Computed values

crystal; space group; system; method; ε⊥ (normal to the (0001) plane) [%]
ordered TiS1.5Se0.5; P3m1; -0.8% isotropic strain within the (0001) plane; PBE+D3(BJ); 0.369
ScGe2SbTe5; P3m1; +1% isotropic strain within the (0001) plane; rev-vdW-DF2; -0.808
Al4HfZrC5; R3m; +2.4% isotropic strain within the (0001) plane; PBEsol; -1.042
ordered MoS0.5Se1.5; P-3m1; -0.8% isotropic strain within the (0001) plane; PBE+D3(BJ); 0.322
Cd3Hg2S3Se2; R3m; -1% isotropic strain within the (0001) plane; PBE; 0.832
NbMoS2Se2; P-6m2; +1.5% isotropic strain within the (0001) plane; PBE+D3(BJ); -0.614
InGaAlAs3; P3m1; -3% isotropic strain within the (0001) plane; PBE; 1.426
Li2NbBiO6; R3; +1.5% biaxial strain in the (0001) plane; PBEsol; -0.514
SnSi2CGe2; P3m1; -2% isotropic strain within the (0001) plane; r2SCAN; 0.693
RhCu; P-6m2; +2% isotropic strain within the (0001) plane; PBEsol; -1.521
1T-tantalum diselenide; -; -4.5% isotropic strain within the (0001) plane; PBE+D3(BJ); 2.858
ordered Ta0.5Nb0.5Co2; P-6m2; +1.6% isotropic strain within the (0001) plane; PBE; -1.176
Zn2InAlO5; P63/mmc; +1% isotropic strain within the (0001) plane; r2SCAN; -0.825
HfMoN2; P-6m2; +2% isotropic strain within the (0001) plane; PBEsol; -1.629
Nb3CN2; P-6m2; -3% biaxial strain in the (0001) plane; PBE; 1.025
titanium disulfide; P-3m1; +1.5% isotropic strain within the (0001) plane; PBE+D3(BJ); -0.577
RuNi; R-3m; +1.5% isotropic strain within the (0001) plane; PBE; -0.875
Mo2S2SeTe; P3m1; +2.4% isotropic strain within the (0001) plane; PBE+D3(BJ); -1.145
Sn8C7Ge; P3m1; -0.8% isotropic strain within the (0001) plane; rev-vdW-DF2; 0.669
ordered Mg0.75Zn0.25O; R-3m; -1% isotropic strain within the (0001) plane; PBE; 0.455
In5Al3N4P4; P3m1; +2% isotropic strain within the (0001) plane; PBE; -1.303
Ga2NP; P3m1; -2.4% isotropic strain within the (0001) plane; PBEsol; 1.151
HfMo3N4; P-3m1; -4.5% biaxial strain in the (0001) plane; r2SCAN; 2.683
Ge2VSbTe5; P3m1; -0.75% biaxial strain in the (0001) plane; rev-vdW-DF2; 0.655